Q: What does harmonic transition-state theory on r²SCAN+rVV10//rev-vdW-DF2 give for the dissociation of adsorbed RuO4 into adsorbed RuO3 and O on O-precovered Ru(0001) (5.9 O atoms per nm²) (1.02 nm² cell) (remark: the same calculation in rev-vdW-DF2 missed its lab check on clean surfaces' barriers; no saddle was found on the path; may be too fast, as any rise to the separated fragments isn't counted)?
A: The log10 of the reactive sticking probability at 300 °C, assuming no blocking by the layer is 0.0.

Task: estimate the harmonic transition-state theory on r²SCAN+rVV10//rev-vdW-DF2 result for HCl* dissociation into Cl* and H* on CO-covered Ir(111) (CO coverage 5.8 nm⁻²) (1.03 nm² cell) (remark: the same calculation in rev-vdW-DF2 missed its lab check on clean surfaces' barriers; any barrier to entering the layer is left out).
Answer: log10 of the reactive sticking probability at 300 °C, assuming no blocking by the layer -0.1

Q: What does harmonic transition-state theory on RPBE//rev-vdW-DF2 give for the loss of one H atom from adsorbed N2H4 to the Mo(110) surface, leaving NH2NH* and H*, at a bromine precoverage of 3.6 atoms per nm² (1.12 nm² cell) (remark: any barrier to entering the layer is left out)?
A: The log10 of the reactive sticking probability at 300 °C, assuming no blocking by the layer is -1.8.

Q: What does harmonic transition-state theory on RPBE//rev-vdW-DF2 give for the loss of one H atom from adsorbed SiH4 to the Rh(111) surface, leaving SiH3* and H*, at a chlorine precoverage of 7.0 atoms per nm² (1.01 nm² cell)?
A: The log10 of the reactive sticking probability at 300 °C, assuming no blocking by the layer is -1.4.

Q: What does harmonic transition-state theory on optB88-vdW//rev-vdW-DF2 give for the reaction CuCl* → Cu* + Cl* on Al-terminated θ-CuAl2(001) precovered with 15.7 Al per nm² (1.46 nm² cell) (remark: the same calculation in rev-vdW-DF2 missed its lab check on clean surfaces' barriers; the surface itself rearranges)?
A: The log10 of the reactive sticking coefficient at 300 °C is 0.0.

Task: estimate the harmonic transition-state theory on r²SCAN+rVV10//rev-vdW-DF2 result for the elementary step HI* → H* + I* over the silicon-terminated (112) facet of tetragonal MoSi2 with oxygen preadsorbed at 14.5 atoms nm⁻² (1.24 nm² cell) (remark: the same calculation in rev-vdW-DF2 missed its lab check on clean surfaces' barriers; the layer has a lower arrangement that the search missed; the surface itself rearranges; may include a further rebuilding of the surface; any barrier to entering the layer is left out).
Answer: log10 of the reactive sticking probability at 300 °C, assuming no blocking by the layer 0.0